DFT results

Calculations on neutral interstitial boron (B<sub>i</sub>) in half-Heusler LaPtBi (cell size N<sub>atoms</sub> = 24) with PBEsol (remark: doubtful: the moment doesn't fit the electron count, so bands are partly filled on this k-mesh) yield a net magnetic moment of the simulation cell (spin only) of 0.650 μ_B and a highest spin magnetic moment among all atomic sites of 0.192 μ_B.

Calculations on nitrogen-site carbon (CN) (site 4 of 6) in trigonal Al5 In1 N6 (space group P3m1) (dopant: C, 16.7%) with HSE06 (remark: doubtful) yield a net magnetic moment of the simulation cell (spin only) of 0.122 μ_B and a highest spin magnetic moment among all atomic sites of 0.070 μ_B.

With r2SCAN, we obtain for F substituting for O (site 1 of 4) in Mg4TiSiO8 (space group P3m1) (12.5% F) a net magnetic moment of the simulation cell (spin only) of 1 μ_B and a highest spin magnetic moment among all atomic sites of 0.653 μ_B.

Calculations on a neutral tin-site vacancy (VSn) in rhombohedral Cd2 Ge1 O6 Sn1 (space group R3) (cell size N<sub>atoms</sub> = 40) with r2SCAN yield a net magnetic moment of the simulation cell (spin only) of 4 μ_B and a highest spin magnetic moment among all atomic sites of 0.549 μ_B.

With SCAN, we obtain for sulfur-site arsenic (AsS) in cubic Li3 Nb1 S4 (space group P-43m) (1-in-16 replacement) a net magnetic moment of the simulation cell (spin only) of 1 μ_B and a highest spin magnetic moment among all atomic sites of 0.270 μ_B.

With RPBE, we obtain for germanium-site gallium (GaGe) (site 2 of 2) in rhombohedral Ge2 Mg1 O6 Zn1 (space group R3) (dopant: Ga, 25%) a net magnetic moment of the simulation cell (spin only) of 0.999 μ_B and a highest spin magnetic moment among all atomic sites of 0.101 μ_B.

With LDA, we obtain for thallium-site mercury (HgTl) in cubic Cs2 F6 Fe1 Tl1 (space group Fm-3m) (1-in-4 replacement) (remark: doubtful: the moment doesn't fit the electron count, so bands are partly filled on this k-mesh) a net magnetic moment of the simulation cell (spin only) of 18.86 μ_B and a highest spin magnetic moment among all atomic sites of 4.062 μ_B.

Calculations on gallium-site mercury (HgGa) (6-fold site) in triclinic Ga2 Ge1 In2 O8 (space group P1) (1-in-4 replacement) with PBE yield a net magnetic moment of the simulation cell (spin only) of 1 μ_B and a highest spin magnetic moment among all atomic sites of 0.207 μ_B.